Computed values

BaRuInGa2 (P4/mmm) by DFT (r2SCAN) -> mean Bader effective charge Q$_{B}$ of Ba 1.10 e, mean Bader effective charge Q$_{B}$ of Ru -1.02 e, mean Bader effective charge Q$_{B}$ of In -0.02 e, mean Bader effective charge Q$_{B}$ of Ga -0.03 e
ordered Cs$_{0.5}$Rb$_{0.5}$TcO$_{4}$ (R-3m) by DFT (r2SCAN) -> mean Bader effective charge Q$_{B}$ of Cs 0.94 e, mean Bader effective charge Q$_{B}$ of Rb 0.91 e, mean Bader effective charge Q$_{B}$ of Tc 2.57 e, mean Bader effective charge Q$_{B}$ of O -0.87 e
C$_{4}$H$_{6}$N$_{10}$ (P2$_{1}$/c) by r²SCAN+rVV10 -> mean Bader effective charge Q$_{B}$ of C 1.60 e, mean Bader effective charge Q$_{B}$ of H 0.50 e, mean Bader effective charge Q$_{B}$ of N -0.94 e
Cu$_{2}$F$_{8}$LiLu (I422) by r²SCAN+U -> mean Bader effective charge Q$_{B}$ of Li 0.94 e, mean Bader effective charge Q$_{B}$ of Lu 2.38 e, mean Bader effective charge Q$_{B}$ of Cu 1.43 e, mean Bader effective charge Q$_{B}$ of F -0.77 e
Ga$_{2}$In$_{4}$Mg$_{5}$ (Pbam) by DFT (r2SCAN) -> mean Bader effective charge Q$_{B}$ of Mg 1.47 e, mean Bader effective charge Q$_{B}$ of In -1.03 e, mean Bader effective charge Q$_{B}$ of Ga -1.62 e
silyl fluoride (SiH$_{3}$F) (P2$_{1}$/c) by r²SCAN+rVV10 -> mean Bader effective charge Q$_{B}$ of Si 2.94 e, mean Bader effective charge Q$_{B}$ of H -0.68 e, mean Bader effective charge Q$_{B}$ of F -0.89 e
ordered Ag$_{2}$Ga$_{0.5}$Al$_{0.5}$ (P-1) by DFT (r2SCAN) -> mean Bader effective charge Q$_{B}$ of Ag -0.26 e, mean Bader effective charge Q$_{B}$ of Ga 0.09 e, mean Bader effective charge Q$_{B}$ of Al 0.96 e
Co$_{4}$Ga$_{5}$Zn (P4/mmm) by DFT (r2SCAN) -> mean Bader effective charge Q$_{B}$ of Co -0.31 e, mean Bader effective charge Q$_{B}$ of Zn 0.04 e, mean Bader effective charge Q$_{B}$ of Ga 0.24 e
Cu$_{2}$SY$_{6}$ (P2$_{1}$/c) by DFT (r2SCAN) -> mean Bader effective charge Q$_{B}$ of Y 1.11 e, mean Bader effective charge Q$_{B}$ of Cu -2.43 e, mean Bader effective charge Q$_{B}$ of S -1.78 e
MoPd$_{6}$Sn (P4/mmm) by DFT (r2SCAN) -> mean Bader effective charge Q$_{B}$ of Mo 1.03 e, mean Bader effective charge Q$_{B}$ of Pd -0.30 e, mean Bader effective charge Q$_{B}$ of Sn 0.79 e
CaZn2Sb2 (P-3m1) by r²SCAN+rVV10 -> mean Bader effective charge Q$_{B}$ of Ca 1.42 e, mean Bader effective charge Q$_{B}$ of Zn 0.38 e, mean Bader effective charge Q$_{B}$ of Sb -1.09 e
ClDyO$_{4}$W (C2/m) by DFT (r2SCAN) -> mean Bader effective charge Q$_{B}$ of Dy 2.28 e, mean Bader effective charge Q$_{B}$ of W 3.00 e, mean Bader effective charge Q$_{B}$ of O -1.13 e, mean Bader effective charge Q$_{B}$ of Cl -0.74 e
CrSbTe (P2$_{1}$3) by DFT (r2SCAN) -> mean Bader effective charge Q$_{B}$ of Cr 0.88 e, mean Bader effective charge Q$_{B}$ of Sb -0.29 e, mean Bader effective charge Q$_{B}$ of Te -0.59 e
Li$_{3}$MnSe$_{6}$Ti$_{2}$ (P-1) by DFT (r2SCAN) -> mean Bader effective charge Q$_{B}$ of Li 0.90 e, mean Bader effective charge Q$_{B}$ of Mn 1.19 e, mean Bader effective charge Q$_{B}$ of Ti 1.70 e, mean Bader effective charge Q$_{B}$ of Se -1.22 e
HfRh$_{3}$Sc$_{2}$ (P4/mmm) by DFT (r2SCAN) -> mean Bader effective charge Q$_{B}$ of Sc 1.58 e, mean Bader effective charge Q$_{B}$ of Hf 1.66 e, mean Bader effective charge Q$_{B}$ of Rh -1.61 e
Sr2AgZn4Al3 (P-4m2) by DFT (r2SCAN) -> mean Bader effective charge Q$_{B}$ of Sr 1.36 e, mean Bader effective charge Q$_{B}$ of Ag -0.57 e, mean Bader effective charge Q$_{B}$ of Zn -0.87 e, mean Bader effective charge Q$_{B}$ of Al 0.45 e